formula; space group; system; functional; remark; result
Ba3Ir4In4; I-43m; -; r2SCAN meta-GGA; -; "mass per unit volume 9.56 g/cc; formation energy with respect to competing phases 39 meV/atom; energy of cohesion 4.44 eV/atom; DOS(EF) 0.90 per eV per atom"
Ba₃In₂(PO₄)₄; P2₁/c; (010) facet; r2SCAN meta-GGA; -; E_vac − E_VBM 6.21 eV
Y2NiIr3; R-3m; (20-25) surface, no spin; r2SCAN meta-GGA; -; γ_surf 1.97 J m-2
VGe₂; P6₂22; (0001) facet; DFT (PBEsol); -; γ_surf 1.79 J m-2
A15 Nb3Pt; Pm-3n; (211) surface; r2SCAN meta-GGA; -; electron work function 4.00 eV
Zr₆N; P-31m; -; RPBE; −1.09 eV and −1.00 eV on other faces; Ead of H using RPBE -0.845 eV
Cd8PbGe7P16; I-4; -; r2SCANh; -; formation energy per atom -0.15 eV/atom
Ba₃Bi₄O₁₂; Im-3m; -; r2SCAN+rVV10; -; "modulus of rigidity 76 GPa; Young's modulus E 190 GPa"
La2SbI2; P-3m1; -; r2SCAN+rVV10; -; "mass per unit volume 5.50 g/cc; formation energy with respect to competing phases -32 meV/atom; energy of cohesion 4.45 eV/atom; DOS(EF) 0.37 per eV per atom"
WSi; P4/nmm; -; r2SCAN meta-GGA; -; atomic volume 14.0 Å3/atom
Ba₄CaSn₁₁O₁₆; Pm; (101) facet; r2SCAN meta-GGA; -; γ_surf 0.45 J m-2
Fe₇Ni₅; P4/mmm; -; r2SCAN meta-GGA; -; net magnetization 1.92 μB per atom